Calculated properties

amorphous In-Ga-Zn oxide (In:Ga:Zn = 3:2:1), O atom (bonded to 1 In, 2 Ga and 1 Zn; 3.14 Å from the defect) at an O vacancy with one H 2.3 Å away (charge -1; as H on metal; the missing O was bonded to 2 In and 2 Ga; the metals nearest to the vacant site are In at 1.8 Å, Ga at 2.2 Å, In at 2.4 Å, Ga at 2.4 Å and In at 2.8 Å) by LAK on r2SCAN geometries (remark: such values missed their lab check; a learned potential made the glass; metals trap two of the electrons, and in HSE06 such forms are almost never as stable as charge +1) -> ¹⁷O quadrupolar coupling constant C_Q 3.04 MHz
C (space group Fd3̄m), pair made of a substitutional O impurity and a substitutional N impurity (OC–NC), charge 0, Cs symmetry, atom: the defect's N, with 3 C as neighbours by RPBE at r2SCAN's lattice -> largest wavenumber from the one-atom partial Hessian (rest of the lattice frozen) 987 cm^-1
cassiterite (SnO₂), Feᵢ diffusion, path: the lowest for long-range travel along one line, charge +3 by GGA-PBEsol (remark: not checked against measurements) -> diffusion energy barrier 0.11 eV, migration volume ΔVm = ∂Em/∂P 1.9 Å3
SiO₂/GaN stack with interfaces on the polar GaN faces, N atom (bonded to 4 Ga at 1.86 to 1.95 Å; 1.9 Å from the defect's centre; 1.6 Å into the GaN from the interface at the Ga face (0001) of GaN) at a Ga dangling bond (backed by three N) (charge +1; 1.1 Å into the GaN from the interface at the Ga face (0001) of GaN) in a stack by r2SCAN ΔSCF on HSE06 geometries (remark: atoms' shifts narrowly missed their lab check; one small model of the interface) -> N 1s core-level shift (CLS) referenced to the same atom in the defect-free cell 1.00 eV
transfer of one hydrogen atom from NH₃* to the surface, leaving NH₂*, on I-modified CoAl(110) (Al/Co-terminated, 3.3 preadsorbed I/nm²), cell cross-section 0.91 nm^2 by harmonic transition-state theory on RPBE//rev-vdW-DF2 (remark: any barrier to entering the layer is left out) -> log10 of the unblocked reaction probability per gas-surface encounter at 300 °C (no blocking by the layer) -7.3
c-Si, pair made of a substitutional Pt impurity and a substitutional N impurity (PtSi–NSi), spin magnetic moments of 0 and 1 μB in charge states +1 and 0, respectively by DD-r2SCAN (remark: one charge is never the lowest (negative U); such barriers missed their lab check, and real ones can be far lower) -> Marcus-theory energy barrier to electron capture, initial charge +1 0.58 eV, hole capture barrier from Marcus theory (initial charge state 0) 0.33 eV
octafluorocyclobutane adsorbed on bare GaAs(110), adsorbed as the whole molecule, 0.74 per square nanometre by r2SCAN+rVV10 -> min. nonbonded d(F···Ga), F in adsorbate, Ga in surface 2.88 Å, maximum adsorption-induced C–F bond length change 0.013 Å
ordered Hf₀.₅Zr₀.₅O₂ (space group Pc), pair made of Zr-site Y and Zr-site Y (YZr–YZr), polar orthorhombic phase, Hf and Zr in alternate (001) planes, charge -1, spin 1/2, about C1 symmetry, nucleus: O with 2 Hf at 2.05 to 2.25 Å and 1 Zr at 2.18 Å, 2.38 Å from the atom with the most spin by r2SCAN on HSE06 geometries (remark: this charge is never the stable one) -> nuclear quadrupole coupling constant of ¹⁷O -3.76 MHz, Voronoi spin population of the atom 0.252 electrons
α-cristobalite SiO₂(101) slab with a surface F density of 4.9 atoms/nm², C atom (bonded to 3 H and C; C-C 1.52 Å) of intact adsorbed Hf(NEtMe)4, adsorbed at a surface density of 0.61 × 10¹⁴ per cm² by r2SCAN ΔSCF on r2SCAN+rVV10 geometries (remark: its lab check passed, but had no case like this) -> BE(C 1s) relative to E_vac of the surface prior to adsorption (single-line experimental calibration) 291.06 eV
HfSiO₄ on (001)-oriented Si, Si dangling bond (backed by two Si and one O) (charge 0; spin moment 1 μB; 0.6 Å into the Si from the interface; nearest its centre are Si at 0.0 Å, O at 1.7 Å and Si at 2.3 Å) in a stack by PBEsol on HSE06 geometries (remark: atoms' shifts narrowly missed their lab check; one small model of the interface) -> Si 2p ΔBE due to the defect (initial state, single atom, r = 3.7 Å from the defect centre) 0.03 eV, O 1s ΔBE due to the defect (initial state, single atom, r = 3.8 Å from the defect centre) -0.03 eV, initial-state contribution to the defect-induced Si 2p binding-energy shift ΔEB, averaged over 3 atoms at a distance of 3.8 Å from the defect center -0.01 eV, Si 2p ΔBE due to the defect (initial state, single atom, r = 3.9 Å from the defect centre) -0.02 eV, O 1s ΔBE due to the defect (initial state, single atom, r = 3.9 Å from the defect centre) -0.05 eV, Si 2p ΔBE due to the defect (initial state, single atom, r = 4.1 Å from the defect centre) -0.06 eV
amorphous In-Ga-Zn-O (In:Ga:Zn = 1:3:6), Zn atom (bonded to 5 O; 3.84 Å from the defect) at interstitial H (charge -1; as H on metal; nearest metals In at 1.8 Å, Zn at 1.9 Å, Zn at 2.5 Å, Zn at 3.0 Å and Zn at 3.0 Å) by r²SCAN (remark: not checked against measurements; a learned potential made the glass; usually not the lowest form at this charge; without the cell's charged background, about 0.2 eV higher per unit of positive charge; with the core hole its sign may differ) -> initial-state Zn 1s core-level binding energy shift relative to the Zn average in the defect-free film -0.14 eV, initial-state Zn 1s core-level binding energy shift relative to the same atom in the defect-free structure -0.02 eV
non-crystalline Ga-Zn oxide of metal composition Ga:Zn = 2:1, O atom (bonded to 3 Ga; to 2 Ga and 1 Zn without the defect; 2.77 Å from the defect) at interstitial H (charge +1; as a hydroxyl; nearest metals Ga at 2.4 Å, Ga at 2.5 Å, Zn at 2.5 Å, Ga at 2.6 Å and Ga at 3.4 Å) by HSE06 on r2SCAN geometries (remark: such values missed their lab check; a learned potential made the glass; includes a lasting rearrangement of the glass) -> ¹⁷O quadrupolar coupling constant C_Q 6.01 MHz
HCOOH* → CHOH* + O* on Ru(101̄5) already carrying 8.9 × 10¹⁴ CO/cm², cell cross-section 1.35 nm^2 by harmonic transition-state theory on RPBE//rev-vdW-DF2 (remark: the barrier may be too high, as the path starts above the reactants' lowest state; the layer rearranges into a higher form than its reference, and a lower one may exist; the search may have missed a lower arrangement of the layer) -> log10 of the unblocked reaction probability per gas-surface encounter at 300 °C (no blocking by the layer) -23.8
BN (space group F4̄3m), pair made of an interstitial H atom and N-site C (Hᵢ–C_N), charge -1, spin 1/2, about Cs symmetry, nucleus: N with 4 B at 1.55 to 1.57 Å, 2.54 Å from the atom with the most spin by r2SCAN on HSE06 geometries (remark: this charge is never the stable one) -> e²Qq/h (¹⁴N) -0.15 MHz, Voronoi spin population of the atom 0.016 electrons
non-crystalline In-Ga oxide of metal composition In:Ga = 1:2, O atom (bonded to 2 In and 2 Ga at 1.90 to 2.36 Å), quenched structure 6, no defects by HSE06 on r2SCAN geometries (remark: such values missed their lab check; a learned potential made the glass) -> ¹⁷O quadrupolar coupling constant C_Q 2.08 MHz
polar Pca2₁ HfO₂ with cation-site fractions of 6.25% Sc and 6.25% P, no applied stress, random alloy modelled by one Hf₂₈Sc₂P₂O₆₄ SQS, single-domain, axis convention: 1 the longest axis, 3 parallel to P on the fluorite-referenced branch by GGA-PBEsol (remark: not checked against measurements) -> elastic constant C44 70 GPa, elastic constant C55 49 GPa, elastic constant C66 85 GPa
otherwise H-covered Ge(001)-2×1, reaction SiH3CH3(g) → SiH3* + CH3* (dissociative adsorption; SiH3 goes to the Sn atom and CH3 to the Ge atom) at neighbouring atoms of two dimers in one row (bare Ge and bare Sn), 2.56 nm² cell by RPBE//r2SCAN+rVV10 (remark: not checked against measurements) -> ΔE_ads before reaction (negative if bound) 0.17 eV, reaction energy with the separated reactants as the zero of energy, to the product -0.68 eV
bare molybdenum (110) substrate, gain peak (mostly the C-H stretch of CH3 bonded to two Mo and Pt) in the infrared difference spectrum (after less before, reacting groups only, field normal to the surface, 20 cm-1 line width) of the step Pt(MeCp)Me3 → Pt(MeCp)Me2* + Me*, supercell cross-section 1.1 nm² by r2SCAN+rVV10 (remark: such values missed their lab check in r2SCAN+rVV10; other bonds also changed, which the equation doesn't show; the product may have lower forms) -> harmonic normal-mode frequency 2206 cm^-1
TaAl3 (space group I4/mmm), D022 structure, in shear on (001) along [110], other stresses relaxed by r²SCAN -> lowest Christoffel eigenvalue ρv² over all propagation directions at 14% shear strain 44.3 GPa, lowest Christoffel eigenvalue ρv² over all propagation directions at 17.5% shear strain 30.9 GPa
Si₄O₅N₂ on (001)-oriented Si, Si atom (bonded to 2 O at 1.62 to 1.64 Å and 2 N at 1.70 to 1.78 Å; bonded to the added O; 3.5 Å into the amorphous Si4O5N2 from the interface) at an N dangling bond (backed by two Si) with O in place of the N (charge 0; 3.6 Å into the amorphous Si4O5N2 from the interface) in a stack by r2SCAN ΔSCF on HSE06 geometries (remark: atoms' shifts narrowly missed their lab check; one small model of the interface; the frozen core made Si's shifts 12% too large in test molecules; includes this model's interface dipole) -> Si 2p CLS vs. the average BE inside defect-free Si 3.26 eV
gaseous HfO2, name: hafnium dioxide by CCSD(T)//ωB97X-D3(BJ) -> electron affinity (adiabatic) 2.10 eV
Zr (space group P6₃/mmc), dissolved Os by r²SCAN (remark: this method missed its lab check on differences between solutes) -> equilibrium Ea for diffusion via vacancies, from the ground-state site 3.12 eV
Ta(N(CH3)2)5(NH3) adsorbed on N-terminated ε-TaN(10-11) by rev-vdW-DF2 (remark: some starts fell apart, so it may be short-lived) -> carbon–hydrogen bond length in the adsorbate 1.18 Å
O on N's site near the interface of Al2O3 on GaN(0001), 1.1 Å into the GaN from interface 2, the N face, (000-1), of GaN against Al2O3, at a site bonded to 1 Al + 3 Ga by HSE (remark: one site in one model; one charge is only metastable; this method missed its lab check; includes rebonding) -> offset ΔQ of the potential energy minima in the configuration coordinate diagram, +1/-1 6.3 amu^½ Å
the gas-phase ligand exchange SiH2F2 + BH3 → SiH3F + BH2F by ωB97M-V//ωB97X-D3(BJ) -> Eckart κ(T) for the highest transition state at T = 100 °C 1, Eckart κ(T) for the highest transition state at T = 200 °C 1, Eckart κ(T) for the highest transition state at T = 300 °C 1, Eckart κ(T) for the highest transition state at T = 400 °C 1
anatase TiO₂ (I41/amd) with Hf/(Hf+Ti) = 1.56% (4.6×10²⁰ cm⁻³), periodically doped with neutral impurities, r2SCAN cell parameters from before doping, excluding SOC by TASK on r2SCAN geometries (remark: the same calculation in HSE06 missed its lab check) -> theoretical doping-induced change in the separation of the host-like conduction and valence band edges 0.019 eV
bare Pt(111), ordered monolayer of the sulfonic acid C12H26O3S (R-SO3H → RSO3* + ½ H2, R = dodecyl), 5 molecules per nm², 1 per cell by optB88-vdW on rev-vdW-DF2 geometries (remark: not checked against measurements; includes a rearrangement of the surface) -> per-molecule reaction energy ΔEr (from the uncoated surface and gaseous reactant, ΔEr < 0 favorable) -1.87 eV
alpha-quartz GeO2 (space group P3121), Hf on Ge's site next to N on O's site, in its lowest form at each charge by DD-r2SCAN (remark: the pair may not be bound; the supercell may bias an open shell's anisotropy; not checked against measurements) -> slope of the defect formation energy versus biaxial strain in the (001) plane (tensile positive) for charge state 0 -74 meV/%, strain derivative of the defect formation energy for uniaxial stress along [100] (tensile strain positive), charge state 0, minimum over defect orientations -53 meV/%, dE_f/dε for uniaxial stress ∥ [100] (ε > 0 in tension, q = 0, max. over orientations) 13 meV/%
superlattice of alternating (111) layers of perovskite BaTiO₃ and BaSnO₃, periodic 2/2 stack of cation planes, vanishing stress tensor, sp. gr. R3̄m by r2SCAN+rVV10 (remark: not checked against measurements; its symmetry isn't settled) -> effective coordination number of Ti 6, maximum Ti displacement from the ideal position 0.03 Å, average length of the bonds to tin 2.060 Å, minimum bond length around Sn 2.048 Å, effective coordination number of Sn 6, maximum Sn displacement from the ideal position 0.04 Å
Rh(PF₃)* → Rh* + PF₃* on Rh(111) with 6.0 preadsorbed P atoms per nm², cell cross-section 1.01 nm^2 by rev-vdW-DF2 (remark: this method missed its lab check on clean surfaces' barriers; the surface itself rearranges; the barrier may be too high, as the path starts above the reactants' lowest state) -> reverse activation barrier from the separately adsorbed products 0.91 eV
clean In₀.₅Ga₀.₅As(110) surface, etch step *AsH2 + *AsH → *As + AsH3(g) (AsH3 forming from AsH2 and a neighbouring AsH; once the site has reacted with 3 HCl), supercell cross-section 1.46 nm² by r2SCAN+rVV10 (remark: not checked against measurements; the alloy is an ordered stand-in; the initial surface may have a lower form; the product's form varies between like surfaces) -> reaction energy with the products still on the surface, before desorption 0.78 eV
wurtzite GaN (space group P63mc), Ca on Ga's site next to P on N's site, charge 0, spin 1/2, about C3v symmetry, nucleus: Ga with 4 N at 1.96 to 1.97 Å, 3.06 Å from the atom with the most spin by DD-PBE0 on HSE06 geometries -> ⁶⁹Ga nuclear quadrupole coupling eQV_zz/h 1.08 MHz, Voronoi spin population of the atom 0.001 electrons